DFT results

r²SCAN run on ScSrSi4N7 (P63mc) finished: wavenumber of the most intense Raman band = 826 cm^-1, percent area of the most intense Raman band = 20, differential Raman cross section per unit volume of the strongest line = 47 ×10⁻⁹ per cm per sr, Raman efficiency (total) = 230 ×10⁻⁹ per cm per sr, Tr(ε_∞)/3 = 4.91
r²SCAN + spin-orbit coupling run on Hg2Ge2AsP3 (C2) (remark: The undoped crystal's own electrons and holes change the coefficient by 10 μV/K or more up to 10¹⁸ per cm³ at 300 K, up to 10¹⁹ at 600 K and up to 10¹⁹ at 900 K, and the second set's often at heavier doping and lower temperature too. Those values, of which some even have their sign reversed, hang on the gap, and on giving electrons and holes the same relaxation time. r2SCAN usually makes a gap too narrow. HSE06 gives these bands a gap of 0.49 eV) finished: undoped electrical conductivity over relaxation time along the best-conducting direction at 300 K = 0.16 ×10¹⁸ per Ω m s, undoped electrical conductivity over relaxation time along the best-conducting direction at 600 K = 0.84 ×10¹⁸ per Ω m s, undoped electrical conductivity over relaxation time along the best-conducting direction at 900 K = 1.8 ×10¹⁸ per Ω m s, second-largest principal value of intrinsic σ/τ at 300 K = 0.080 ×10¹⁸ per Ω m s, second-largest principal value of intrinsic σ/τ at 600 K = 0.51 ×10¹⁸ per Ω m s, second-largest principal value of intrinsic σ/τ at 900 K = 1.3 ×10¹⁸ per Ω m s
r²SCAN run on V2PdBaO8 (P-3), calculated at 300 K finished: lattice thermal conductivity along the a axis within a single 100 nm grain = 2.3 W m⁻¹ K⁻¹, κ_L along b in a single 100 nm grain = 2.3 W m⁻¹ K⁻¹, intragrain lattice thermal conductivity along c for a grain size of 100 nm = 1.6 W m⁻¹ K⁻¹
r²SCAN run on CrScS3 (R-3), calculated at 600 K finished: lattice thermal conductivity (k_L) = 4.6 W m⁻¹ K⁻¹, isotopically pure lattice thermal conductivity = 4.6 W m⁻¹ K⁻¹, lattice thermal conductivity at a crystallite size of 100 nm = 3.4 W m⁻¹ K⁻¹, thermal diffusivity due to phonons = 2.2 mm²/s, ρc_v = 2.11 MJ/(m³ K), heat-capacity-weighted relative anharmonic linewidth (% of phonon frequency) = 2.0